DFT results

According to DFT-PBE, an isolated sheet of C has an a-axis length of 2.466 Å, a nearest-neighbor distance averaged over all atoms of 1.424 Å, a separation of the outermost nuclei along the surface normal of 0.000 Å, a distance from carbon to the closest atom in its first coordination shell of 1.424 Å and a longest C–X distance (X = first-shell neighbor) of 1.424 Å.
According to DFT-PBEsol, Al₇Cu₄CoIr₄ (#35) has a DOS near EF (about ±0.4 eV) of 0.417 states/eV per atom, a spin polarization ratio near the Fermi energy of -39.71 % and a largest local magnetic moment (spin contribution) of 1.685 μB.
At the rev-vdW-DF2 level, 2H-NbS2 (P63/mmc) (at 0.5 GPa) shows a DOS near EF (about ±0.2 eV) of 0.885 states/eV per atom.
At the WC level, Bi₂Sb₂Se₃Te₃ (#8) shows a calculated Eg^dir of 0.153 eV.